Computed values

## CuAu3 (100)/Ba4As2O (001) interface
r2SCAN+rVV10 with HSE06 band edges results
remark: this method failed a lab check: a barrier's change between two metals on one substrate
ΦBn: 0.672 eV
ΦBp: 0.461 eV

## Zr9S2 (101)/CaMg2Sb2 (0001) interface
r2SCAN+rVV10 with HSE06 band edges results
remark: this method failed a lab check: a barrier's change between two metals on one substrate
ΦBn: 0.402 eV
ΦBp: 0.772 eV

## amorphous Al2Zr2O7 on GaN
r2SCAN with hybrid band edges results
remark: a learned potential made the glass; this method failed a lab check: barrier for electrons
conduction band offset (Al2Zr2O7 relative to GaN): 1.88 eV

## Ti (10-10) contact to single-layer WSe2
r2SCAN+rVV10 with HSE06 band edges results
remark: the sheet didn't stay whole; this method failed a lab check: a barrier's change between two contacts, against spectra
ΦBn: 0.873 eV
ΦBp: 0.876 eV

## film of V (110) on baddeleyite-structured ZrO2 (−111)
r2SCAN+rVV10 with HSE06 band edges results
ΦBn: 1.31 eV

## CuAu(101) on LaScO3(100) (orthorhombic perovskite structure)
r2SCAN+rVV10 with HSE06 band edges results
ΦBn: 2.85 eV

## Pt(111) on Y2Si2O7(110) (thortveitite structure)
r2SCAN+rVV10 with HSE06 band edges results
ΦBn: 3.19 eV

## Ta4N5 (001)/B (01-12) interface
r2SCAN+rVV10 with HSE06 band edges results
remark: this method failed a lab check: a barrier's change between two metals on one substrate
ΦBn: 1.20 eV
ΦBp: 0.848 eV

## Mg (0001)/Cu2CdGeSe4 (001) interface
r2SCAN+rVV10 with HSE06 band edges results
remark: this method failed a lab check: a barrier's change between two metals on one substrate
ΦBn: 0.328 eV
ΦBp: 0.500 eV

## Ni(001) on TiO2(110) (brookite structure)
r2SCAN+rVV10 with HSE06 band edges results
ΦBn: 0.447 eV
expt.: Ni on TiO2 (rutile): Schottky barrier for electrons 1.1 eV (film, 298 K, effective barrier, thermally grown oxide on Ti, current-voltage)

## Pm-3m MgAg(110) on F-43m VFeSb(110)
r2SCAN+rVV10 with HSE06 band edges results
remark: this method failed a lab check: a barrier's change between two metals on one substrate
ΦBn: 0.661 eV
ΦBp: 0.784 eV

## Pt (110)/B6As (01-12) interface
r2SCAN+rVV10 with HSE06 band edges results
remark: this method failed a lab check: a barrier's change between two metals on one substrate
ΦBn: 1.91 eV
ΦBp: 1.48 eV

## hexagonal Co (0001)/BaF2 (111) interface
r2SCAN+rVV10 with HSE06 band edges results
remark: this method failed a lab check: a barrier's change between two metals on one substrate
ΦBn: 2.90 eV
ΦBp: 5.93 eV

## AuZn (100)/In6WO12 (12-3-1) interface
r2SCAN+rVV10 with HSE06 band edges results
remark: this method failed a lab check: a barrier's change between two metals on one substrate
ΦBn: 0.0960 eV
ΦBp: 3.62 eV

## MnIr (110)/CdBr2 (0001) [4H polytype] interface
r2SCAN+rVV10 with HSE06 band edges results
remark: this method failed a lab check: a barrier's change between two metals on one substrate
ΦBn: 0.183 eV
ΦBp: 3.70 eV

## Ta2Se3 (10-1)/AgTaF6 (001) interface
r2SCAN+rVV10 with HSE06 band edges results
remark: this method failed a lab check: a barrier's change between two metals on one substrate
ΦBn: 1.65 eV
ΦBp: 3.55 eV

## Ni (111)/Al5C3N (0001) interface
r2SCAN+rVV10 with HSE06 band edges results
remark: this method failed a lab check: a barrier's change between two metals on one substrate
ΦBn: 0.681 eV
ΦBp: 1.62 eV

## P21/m ZrTe3(10-1) on Fd-3m ZnAl2O4(110), fit 4
r2SCAN+rVV10 with HSE06 band edges results
remark: this method failed a lab check: a barrier's change between two metals on one substrate
ΦBn: 1.93 eV
ΦBp: 4.11 eV

## Pt2Ge3 (100)/Pr2O2Te (101) interface
r2SCAN+rVV10 with HSE06 band edges results
remark: this method failed a lab check: a barrier's change between two metals on one substrate; 4f levels left out
ΦBn: 1.23 eV
ΦBp: 1.02 eV

## Co2Al9 (001)/tetragonal GeO2 (100) interface
r2SCAN+rVV10 with HSE06 band edges results
remark: this method failed a lab check: a barrier's change between two metals on one substrate
ΦBn: -0.0469 eV
ΦBp: 3.80 eV

## film of Sn (100) on tetragonal zirconia-structured ZrO2 (101)
r2SCAN+rVV10 with HSE06 band edges results
ΦBn: 1.41 eV

## Ti2O3 (0001)/hexagonal CdSe (0001)A interface
r2SCAN+rVV10 with HSE06 band edges results
remark: this method failed a lab check: a barrier's change between two metals on one substrate
ΦBn: -0.615 eV
ΦBp: 2.07 eV

## TiSi2/CdSe (10-10) stack
r2SCAN with HSE06 band edges results
remark: this method failed a lab check: a barrier's change between two contacts on one III–V crystal; this method failed a lab check: a barrier's change between two nitrides or other such compounds on Si or Ge
ΦBn: -0.0515 eV
ΦBp: 1.47 eV

## ScAl3 (100)/ZnSnSb2 (100) interface
r2SCAN+rVV10 with HSE06 band edges results
remark: this method failed a lab check: a barrier's change between two metals on one substrate
ΦBn: 0.382 eV
ΦBp: -0.0197 eV

## Fm-3m HfN(100) on I4/mmm K2UO4(001)
r2SCAN+rVV10 with HSE06 band edges results
remark: this method failed a lab check: a barrier's change between two metals on one substrate
ΦBn: 0.641 eV
ΦBp: 2.64 eV

## Yb/InP (110) stack
r2SCAN with HSE06 band edges results
remark: this method failed a lab check: a barrier's change between two contacts on one III–V crystal; this method failed a lab check: a barrier's change between two nitrides or other such compounds on Si or Ge
ΦBn: 0.0508 eV
ΦBp: 1.29 eV

## PdCoO2 (01-12)/ScNiSb (110) interface
r2SCAN+rVV10 with HSE06 band edges results
remark: this method failed a lab check: a barrier's change between two metals on one substrate
ΦBn: 0.387 eV
ΦBp: -0.0268 eV

## TiAl (001)/Sr2In2O5 (100) interface
r2SCAN+rVV10 with HSE06 band edges results
remark: this method failed a lab check: a barrier's change between two metals on one substrate
ΦBn: -0.220 eV
ΦBp: 2.52 eV

## Pm-3m PrB6(111) on I41/amd YPO4(110)
r2SCAN+rVV10 with HSE06 band edges results
remark: this method failed a lab check: a barrier's change between two metals on one substrate; 4f levels left out
ΦBn: 2.61 eV
ΦBp: 5.26 eV

## HfTe2 (0001)/InSb (110) interface
r2SCAN+rVV10 with HSE06 band edges results
remark: this method failed a lab check: a barrier's change between two metals on one substrate
ΦBn: 0.0936 eV
ΦBp: -0.00488 eV

## ZrN (100) contact to single-layer GeS
r2SCAN+rVV10 with HSE06 band edges results
remark: the sheet didn't stay whole; this method failed a lab check: a barrier's change between two contacts, against spectra
ΦBn: 0.365 eV
ΦBp: 2.03 eV

## film of Ag (001) on ZnWO4 (010)
r2SCAN+rVV10 with HSE06 band edges results
ΦBn: 0.493 eV